DFT results

AmPbBa2O6 in P-1 by r2SCAN meta-GGA -> occupation n_6d per Am atom 1.4, centre of gravity of the occupied Am 6d states with respect to the top of the valence band -3.63 eV, occupation n_5f per Am atom 5.9, centre of gravity of the occupied Am 5f states with respect to the top of the valence band -1.40 eV, occupation n_2p per O atom 4.9, centre of gravity of the occupied O 2p states with respect to the top of the valence band -2.92 eV
CrScI6 in P-31m by HSE06 hybrid DFT -> largest sphere-integrated Cr moment magnitude 3.18 μ_B
Cs2PSe5 in P-1 by r2SCAN+rVV10 -> nearest-neighbour P–Se distance 2.17 Å, shortest Se–Se distance 2.31 Å, nearest-neighbour Cs–Se distance 3.60 Å
CoPt(NH3)4(C2O4)2·4H2O in I222 by r2SCAN+U+rVV10 -> computed energy gap 3.49 eV
HfZnBa2S5 in Cmc2_1 by r2SCAN+rVV10 -> single-crystal elastic constant C11 117 GPa, single-crystal elastic constant C12 30.1 GPa, single-crystal elastic constant C13 36.5 GPa, single-crystal elastic constant C22 67.2 GPa, single-crystal elastic constant C23 39.9 GPa, single-crystal elastic constant C33 77.8 GPa
C18H20B2F6MnN12Sb in P-1 by r2SCAN+rVV10 -> electron effective mass at 8° from the b axis 3.1 m0, effective electron mass at 10° to the a* axis 10 m0
BaZnSe2O8 in R-3 by r2SCAN meta-GGA -> computed energy gap 4.03 eV
TlAgSnF6 in P312 by HSE06 hybrid DFT -> computed energy gap 4.64 eV